{"formula": "orthorhombic HfO2", "sg": "Pca21", "case": "substitutional silicon impurity at the hafnium site, charge +1, spin 1/2, about C1 symmetry, nucleus: Hf with 7 O at 2.00 to 2.72 Å, 2.72 Å from the atom with the most spin", "xc": "HSE06 hybrid DFT", "remark": "the electron may be partly the host's own; the isotropic part lacks core polarization", "isotropic ¹⁷⁷Hf hyperfine coupling a [MHz]": -4.92, "axial ¹⁷⁷Hf hyperfine coupling b (A∥ = a + 2b) [MHz]": 0.21}
{"formula": "monoclinic HfZrO4", "sg": "Pc", "case": "oxygen divacancy (V_O–V_O), polar orthorhombic phase, Hf and Zr in alternate (001) planes, charge -1, spin 1/2, on the O site with 2 Hf and 2 Zr at a mean 2.19 Å and the O site with 2 Hf and 2 Zr at a mean 2.19 Å, about C1 symmetry, nucleus: Hf with 7 O at 2.04 to 2.26 Å, 3.5 Å from the atom with the most spin", "xc": "DD-PBE0 on HSE06 geometries", "remark": "hardly checked against measurements for such a metal; this charge is never the stable one; the isotropic part lacks core polarization", "isotropic ¹⁷⁷Hf hyperfine coupling a [MHz]": 11.2, "axial ¹⁷⁷Hf hyperfine coupling b (A∥ = a + 2b) [MHz]": -0.45}
{"formula": "hafnon (HfSiO4)", "case": "silicon–oxygen divacancy (V_Si–V_O), charge -3, spin 1/2, about Cs symmetry, nucleus: Hf with 7 O at 2.12 to 2.27 Å, with the most spin", "xc": "PBEsol on HSE06 geometries", "remark": "hardly checked against measurements for such a metal; the orbital term is left out, and may be large; the isotropic part lacks core polarization", "isotropic ¹⁷⁷Hf hyperfine coupling a [MHz]": 286, "axial ¹⁷⁷Hf hyperfine coupling b (A∥ = a + 2b) [MHz]": 17.7}